DFT results

compound	case	theory	remark	result
Al(CH3)3 adsorbate on the Al termination of RuAl(100) with an existing CO adlayer (11.2 CO nm⁻²)	slab cell with a surface area of 1.07 nm²	optB88-vdW//rev-vdW-DF2	the same calculation in rev-vdW-DF2 missed its lab check on clean surfaces; it may split as it lands	adsorption energy (negative if bound) -0.46 eV
AlH3(N(CH3)3) adsorbed on Mo(110) precovered with 2.3 (Cp) per nm²	slab cell with a surface area of 1.75 nm²	optB88-vdW//rev-vdW-DF2	the same calculation in rev-vdW-DF2 missed its lab check on clean surfaces; it may split as it lands	adsorption energy (negative if bound) -3.20 eV
hexafluoroacetylacetone (enol) adsorbed on bare In0.5Ga0.5As(110)	coverage 0.69 per nm², intact	rev-vdW-DF2//r2SCAN+rVV10	the same calculation in r2SCAN+rVV10 missed its lab check; the alloy is an ordered stand-in	adsorption energy (negative if bound) -0.77 eV
Ru(C5H7O2)3 adsorbed on H-modified Ru(10-15) (8.9 H adatoms per nm²)	1.69 nm² cell, acac: acetylacetonate	RPBE//rev-vdW-DF2	the same calculation in rev-vdW-DF2 missed its lab check on clean surfaces	adsorption energy (negative if bound) 1.06 eV; change in adsorption energy from the clean surface (positive if weaker) 2.50 eV
Al(CH3CH(CH2)CH3)Cl2 adsorbed on the aluminum-terminated (110) face of D0₂₃-type ZrAl3	-	optB88-vdW//rev-vdW-DF2	the same calculation in rev-vdW-DF2 missed its lab check	adsorption energy (negative if bound) -2.12 eV; formation energy (against Al(s), CH4(g), HCl(g) and H2(g)) -1.98 eV
Hf(NMe2)4 adsorbed on bare tetragonal SrTiO3(001), SrO-ended	associative (non-dissociative) adsorption at 0.83 nm⁻²	r2SCAN+rVV10	not checked against measurements; the real surface's reconstruction is left out	adsorption energy (negative if bound) -3.00 eV
W(CO)6 adsorbed on Si(111), with one CH3 on each top Si atom	coverage 0.87 per nm², intact	ωB97M-V//r2SCAN+rVV10	not checked against measurements	adsorption energy (negative if bound) -0.37 eV
hydroxylated monoclinic HfO2(001) (7.6 bridging OH per nm²) with adsorbed RuO4	associative (non-dissociative) adsorption at 0.95 nm⁻²	RPA@PBEsol//r2SCAN+rVV10	not checked against measurements	adsorption energy (negative if bound) -0.48 eV
CH3CH2I adsorbed on Ir(111) precovered with 3.1 acac per nm²	1.61 nm² cell, acac: acetylacetonate	r2SCAN+rVV10//rev-vdW-DF2	the same calculation in rev-vdW-DF2 missed its lab check on clean surfaces; the layer has a lower arrangement that the search missed; the search may have missed a lower arrangement of the layer	adsorption energy (negative if bound) -0.42 eV
Ni(Me-amd)2 adsorbed on Ni/Si-terminated NiSi(111) precovered with 2.6 H per nm²	1.54 nm² cell, Me-amd: N,N'-dimethylacetamidinate	rev-vdW-DF2	this method missed its lab check on clean surfaces	adsorption energy (negative if bound) -4.50 eV; change in adsorption energy from the clean surface (positive if weaker) 0.37 eV
Al(EtCp) adsorbed on Al-terminated NiAl(100)	-	optB88-vdW//rev-vdW-DF2	the same calculation in rev-vdW-DF2 missed its lab check; an adsorbate's ring lies on the surface, and has nearly left its metal	adsorption energy (negative if bound) -2.69 eV; formation energy (against Al(s), CH4(g) and H2(g)) 5.03 eV
W(NtBu)2(NMe2)2 adsorbed on fluorinated bixbyite Y2O3(111), with 3.1 bridging F per nm²	associative (non-dissociative) adsorption at 0.52 nm⁻²	ωB97M-V//r2SCAN+rVV10	not checked against measurements	adsorption energy (negative if bound) -2.38 eV
NO adsorbed on Rh(111) with a precoverage of 3.0 CH2CHCH2 nm⁻²	slab cell with a surface area of 1.01 nm²	r2SCAN+rVV10//rev-vdW-DF2	the same calculation in rev-vdW-DF2 missed its lab check on clean surfaces; the slab's lower magnetic state isn't used	adsorption energy (negative if bound) -2.85 eV; change in adsorption energy from the clean surface (positive if weaker) -0.09 eV
OH on fluorinated anatase-phase TiO2(001) carrying 4.7 singly bonded terminal F per nm²	associative (non-dissociative) adsorption at 0.78 nm⁻²	r2SCAN+rVV10	not checked against measurements; the real surface's reconstruction is left out	adsorption energy (negative if bound) -1.06 eV
SiMe3(OMe) adsorbed on bare monoclinic ZrO2(-111)	coverage 0.75 per nm², intact	ωB97M-V//r2SCAN+rVV10	not checked against measurements; at best metastable, as a reacted form is lower in r2SCAN+rVV10	adsorption energy (negative if bound) -1.41 eV
Zr(NEtMe)4 adsorbed on hydroxylated wurtzite ZnO(0001), with 5.6 bridging OH per nm²	coverage 0.69 per nm², intact	r2SCAN+rVV10	not checked against measurements; partly dissociated, with a bond stretched by over 18%; the slab has an unscreened polarization field; a bond of the surface opens	adsorption energy (negative if bound) -2.82 eV
SiH2I2 adsorbed on fluorinated bixbyite In2O3(111), with 3.4 bridging F per nm²	coverage 0.56 per nm², intact	ωB97M-V//r2SCAN+rVV10	not checked against measurements; partly dissociated, with a bond stretched by over 18%; at best metastable, as a reacted form is lower in r2SCAN+rVV10; a bond of the surface opens	adsorption energy (negative if bound) -1.90 eV
cyclo[CH(SiI3)CHCHCHCH]* on Si-terminated Mo5Si3(110)	-	RPBE//rev-vdW-DF2	the same calculation in rev-vdW-DF2 missed its lab check; some starts fell apart, so it may be short-lived	adsorption energy (negative if bound) -0.23 eV; formation energy (against HI(g), SiH4(g), CH4(g) and H2(g)) 4.64 eV
Mo(C6H6)2 on the Mo/Si-terminated (110) surface of tetragonal MoSi2	-	optB88-vdW//rev-vdW-DF2	the same calculation in rev-vdW-DF2 missed its lab check	adsorption energy (negative if bound) -0.99 eV; formation energy (against Mo(s), CH4(g) and H2(g)) 13.14 eV
Ta(NtBu)(NEt2)3 adsorbed on a free monolayer of WSe2	associative (non-dissociative) adsorption at 0.66 nm⁻²	HSE06-D3//r2SCAN+rVV10	not checked against measurements	adsorption energy (negative if bound) -1.54 eV
SiH3(NMe2) adsorbed on α-quartz SiO2(0001) with 9.7 F per nm²	associative (non-dissociative) adsorption at 0.70 nm⁻²	HSE06-D3//r2SCAN+rVV10	not checked against measurements	adsorption energy (negative if bound) -0.33 eV
AlCl3* on Al3Ta(110) (Al-terminated) with 15.1 F per nm² pre-adsorbed	slab cell with a surface area of 1.4 nm²	optB88-vdW//rev-vdW-DF2	the same calculation in rev-vdW-DF2 missed its lab check on clean surfaces; the surface itself rearranges; the layer rearranges into a lower form than its reference; it may split as it lands; the search may have missed a lower arrangement of the layer; may include a further rebuilding of the surface	adsorption energy (negative if bound) -1.66 eV
CO adsorbed on GaN(10-10), with one F on each top Ga and one H on each top N	coverage 1.01 per nm², intact	rev-vdW-DF2//r2SCAN+rVV10	not checked against measurements	adsorption energy (negative if bound) -0.24 eV
GaMe3 adsorbed on chlorinated α-Al2O3(0001), with 5.1 terminal Cl and 5.1 bridging OH per nm²	coverage 0.73 per nm², intact	RPBE-D3//r2SCAN+rVV10	not checked against measurements	adsorption energy (negative if bound) -0.33 eV
pyridine adsorbed on Ge(111), with one H on each top Ge atom	associative (non-dissociative) adsorption at 0.80 nm⁻²	r2SCAN+rVV10	not checked against measurements	adsorption energy (negative if bound) -0.30 eV
SiH3CH3 on silicon-terminated tetragonal WSi2(112) with a pre-existing N(CH3)2 coverage of 4.0 per nm²	slab cell with a surface area of 1.24 nm²	rev-vdW-DF2	this method missed its lab check on clean surfaces	adsorption energy (negative if bound) -0.29 eV; change in adsorption energy from the clean surface (positive if weaker) 0.02 eV
SiH3N(CH3)2* on TaSi2(10-12) (Si-terminated) with 7.9 Cl per nm² pre-adsorbed	slab cell with a surface area of 1.53 nm²	RPBE//rev-vdW-DF2	the same calculation in rev-vdW-DF2 missed its lab check on clean surfaces; the surface itself rearranges; the layer rearranges into a higher form than its reference, and a lower one may exist; an adsorbed state may be short-lived; it may split as it lands; the layer has a lower arrangement that the search missed; may include a further rebuilding of the surface	adsorption energy (negative if bound) 1.09 eV; change in adsorption energy from the clean surface (positive if weaker) 1.60 eV
ScCl3_ad on the Al3Sc(111) facet terminated by both Al and Sc and already bearing CH3CH(CH2)CH3 at a surface density of 3.4 nm⁻²	slab cell with a surface area of 1.16 nm²	rev-vdW-DF2	this method missed its lab check on clean surfaces; the layer rearranges into a higher form than its reference, and a lower one may exist	adsorption energy (negative if bound) -1.30 eV; change in adsorption energy from the clean surface (positive if weaker) 1.68 eV
Al(C2H5)3_ad on the IrAl(110) facet terminated by both Al and Ir and already bearing PF3 at a surface density of 2.9 nm⁻²	slab cell with a surface area of 1.02 nm²	r2SCAN+rVV10//rev-vdW-DF2	the same calculation in rev-vdW-DF2 missed its lab check on clean surfaces; a bond is so stretched that an adsorbate may be little more than its pieces; an adsorbed state may be short-lived; it may split as it lands	adsorption energy (negative if bound) -1.70 eV; change in adsorption energy from the clean surface (positive if weaker) 0.63 eV
Al(C2H5)2F adsorbed on the Al-terminated Ni2Al3(10-11) surface	-	r2SCAN+rVV10//rev-vdW-DF2	the same calculation in rev-vdW-DF2 missed its lab check	adsorption energy (negative if bound) -2.05 eV; formation energy (against Al(s), CH4(g), HF(g) and H2(g)) -0.23 eV
atomic I adsorbed on Si-terminated Mo3Si(110) precovered with 11.8 Si per nm²	1.35 nm² cell	RPBE//rev-vdW-DF2	the same calculation in rev-vdW-DF2 missed its lab check on clean surfaces; the surface itself rearranges	adsorption energy (negative if bound) -2.15 eV; change in adsorption energy from the clean surface (positive if weaker) -0.13 eV